[rev-vdW-DF2] fragmentation of adsorbed SiH2N(CH3)2 into N(CH3)2 and SiH2 adspecies on Si-terminated NiSi2(111): N-Si bond length in the transition state (breaking bond) = 2.97 Å, magnitude of the TS imaginary frequency with the slab atoms held fixed = 76 cm⁻¹, net Bader charge of the adsorbate at the transition state = -0.45 e, zero-point energy correction to the forward activation energy = -0.07 eV
[rev-vdW-DF2] surface reaction SiI2N(CH3)2_ads → N(CH3)2_ads + SiI2_ads on tetragonal MoSi2(112), Si termination: N-Si bond length in the transition state (breaking bond) = 2.60 Å, magnitude of the TS imaginary frequency with the slab atoms held fixed = 53 cm⁻¹, net Bader charge of the adsorbate at the transition state = -0.67 e, zero-point energy correction to the forward activation energy = -0.04 eV
[rev-vdW-DF2] the reaction SiCl2N(C(CH3)(NCH(CH3)2))(CH(CH3)2)* → iPr-amd* + SiCl2* on Ni/Si-terminated NiSi(111), iPr-amd: N,N'-diisopropylacetamidinate: N-Si bond length in the transition state (breaking bond) = 2.40 Å, magnitude of the TS imaginary frequency with the slab atoms held fixed = 157 cm⁻¹, net Bader charge of the adsorbate at the transition state = -0.63 e, zero-point energy correction to the forward activation energy = -0.02 eV
[rev-vdW-DF2] the reaction SiN(CH3)2* + H* → HN(CH3)2* + Si* on Si-terminated PtSi(011) (axes b < a < c) (remark: the saddle is only one stage's, and another may be higher; DFT didn't follow the whole path): N-Si bond length in the transition state (breaking bond) = 3.11 Å, nitrogen-hydrogen distance in the activated complex (bond being formed) = 1.02 Å, magnitude of the TS imaginary frequency with the slab atoms held fixed = 138 cm⁻¹, net Bader charge of the adsorbate at the transition state = 0.64 e, zero-point energy correction to the forward activation energy = 0.08 eV
[rev-vdW-DF2] the reaction SiN(CH3)2* + H* → HN(CH3)2* + Si* on Co/Si-terminated CoSi(100) (remark: the saddle is only one stage's, and another may be higher; DFT didn't follow the whole path): N-Si bond length in the transition state (breaking bond) = 1.85 Å, nitrogen-hydrogen distance in the activated complex (bond being formed) = 1.52 Å, magnitude of the TS imaginary frequency with the slab atoms held fixed = 877 cm⁻¹, net Bader charge of the adsorbate at the transition state = 0.24 e, zero-point energy correction to the forward activation energy = -0.07 eV
[rev-vdW-DF2] splitting of surface-bound SiN into adsorbed nitrogen and silicon atoms on Ir(211): N-Si bond length in the transition state (breaking bond) = 2.94 Å, magnitude of the TS imaginary frequency with the slab atoms held fixed = 193 cm⁻¹, net Bader charge of the adsorbate at the transition state = 0.18 e, zero-point energy correction to the forward activation energy = -0.03 eV
[rev-vdW-DF2] SiClN(C(CH3)(NCH3))(CH3)* → Me-amd* + SiCl* on Si-terminated IrSi(011) (b < a < c), Me-amd: N,N'-dimethylacetamidinate: N-Si bond length in the transition state (breaking bond) = 2.44 Å, magnitude of the TS imaginary frequency with the slab atoms held fixed = 67 cm⁻¹, net Bader charge of the adsorbate at the transition state = -0.01 e, zero-point energy correction to the forward activation energy = -0.04 eV
[rev-vdW-DF2] the reaction SiCl2N(C(CH3)(NCH(CH3)2))(CH(CH3)2)* → iPr-amd* + SiCl2* on Ni-terminated δ-Ni2Si(100) (axes b < a < c), iPr-amd: N,N'-diisopropylacetamidinate: N-Si bond length in the transition state (breaking bond) = 2.28 Å, magnitude of the TS imaginary frequency with the slab atoms held fixed = 92 cm⁻¹, net Bader charge of the adsorbate at the transition state = -0.13 e, zero-point energy correction to the forward activation energy = -0.02 eV
[rev-vdW-DF2] the reaction SiHN(C(CH3)(NCH3))(CH3)* → Me-amd* + SiH* on Ru(10-11), Me-amd: N,N'-dimethylacetamidinate: N-Si bond length in the transition state (breaking bond) = 2.18 Å, magnitude of the TS imaginary frequency with the slab atoms held fixed = 96 cm⁻¹, net Bader charge of the adsorbate at the transition state = 0.08 e, zero-point energy correction to the forward activation energy = -0.01 eV
[rev-vdW-DF2] the reaction SiH3N(CH3)2* → N(CH3)2* + SiH3* on Mo(321) (remark: it probably has a faster way to split): N-Si bond length in the transition state (breaking bond) = 2.42 Å, magnitude of the TS imaginary frequency with the slab atoms held fixed = 195 cm⁻¹, net Bader charge of the adsorbate at the transition state = -0.90 e, zero-point energy correction to the forward activation energy = -0.06 eV
[rev-vdW-DF2] the reaction SiN* → N* + Si* on Al-terminated θ-CuAl2(001) (remark: the saddle has no imaginary mode on a rigid slab): N-Si bond length in the transition state (breaking bond) = 2.18 Å, net Bader charge of the adsorbate at the transition state = -2.67 e, zero-point energy correction to the forward activation energy = -0.04 eV
[rev-vdW-DF2] dissociation of SiHN(C(CH3)(NCH3))(CH3)* into Me-amd* and SiH* on Ru/Si-terminated RuSi(110) (CsCl structure), Me-amd: N,N'-dimethylacetamidinate: N-Si bond length in the transition state (breaking bond) = 2.71 Å, magnitude of the TS imaginary frequency with the slab atoms held fixed = 47 cm⁻¹, net Bader charge of the adsorbate at the transition state = -0.20 e, zero-point energy correction to the forward activation energy = -0.03 eV